Calculations on an O atom (bonded to 1 In and 4 Zn; to 1 In and 3 Zn without the defect; 2.97 Å from the defect) at interstitial H (charge -1; as a hydroxyl; nearest metals Zn at 2.4 Å, In at 2.5 Å, Zn at 2.6 Å, In at 2.7 Å and Zn at 2.7 Å) in amorphous oxide of In and Zn in the atomic ratio 1:2 with r2SCAN (remark: not checked against measurements; a learned potential made the glass; it may ionize in a larger cell; metals trap two of the electrons, and in HSE06 such forms are almost never as stable as charge +1; without the cell's charged background, about 0.2 eV higher per unit of positive charge; with the core hole its sign may differ) yield an initial-state O 1s core-level shift (CLS) from the mean O binding energy in the defect-free film of 0.08 eV and a ΔE_B(O 1s, initial state) with respect to the same site in the defect-free cell of 0.01 eV. Calculations on S migration by the interstitial mechanism in Ni (space group Fm-3m) (ferromagnetic, under 1 bar of S2, as if the solution stayed dilute and no compound formed) with PBEsol + harmonic transition-state theory on rescaled RPBE geometries and vibrations (remark: not checked against measurements) yield a base-10 logarithm of the permeability in atoms per meter per second at 100 °C of -11.2, a base-10 logarithm of the permeability in atoms per meter per second at 400 °C of 2.0 and a base-10 logarithm of the permeability in atoms per meter per second at 800 °C of 8.1.